* bare Ru(0001), reaction MoO2Cl* → MoO2* + Cl* (further dissociation; following MoO2Cl2 → MoO2Cl* + Cl*; the grafted Mo is bonded to three Ru of the surface), 1.01 nm² cell: r²SCAN+rVV10 net Bader charge of the reacting Ru atom at the saddle point 0.07 e, net Bader charge of the reacting Mo atom at the saddle point 1.59 e, net Bader charge of the reacting Cl atom at the saddle point -0.54 e